First-principles data

According to r2SCAN, tetragonal AlNi₂V [P4/mmm] has a lowest optical phonon frequency at Γ (imaginary shown as negative) of 168.9 1/cm.

At the MACE-MPA-0 (machine-learned potential) level, orthorhombic Ba₂O₉SrTi₃ [Amm2] shows a lowest optical phonon frequency at Γ (imaginary shown as negative) of -86.04 1/cm.

According to MACE-MPA-0 (machine-learned potential), tetragonal BiGaO₂S [P4mm] has a lowest optical phonon frequency at Γ (imaginary shown as negative) of 98.40 1/cm.

According to PBEsol, trigonal As₄GaIn₅Sb₂ [P3m1] has a lowest optical phonon frequency at Γ (imaginary shown as negative) of 24.78 1/cm.